Simulation summary

According to r2SCAN+rVV10 shifted to the HSE06 gap, monoclinic C₁₀H₁₄S₂ (space group C2/c) has a long-wavelength refractive index of 1.77, an optical permittivity ε_opt of 3.13, an index of refraction at 589 nm of 1.81, a zero-frequency electronic birefringence Δn(0) of 0.182, a birefringence Δn at 589 nm of 0.207 and an Abbe's number of 28.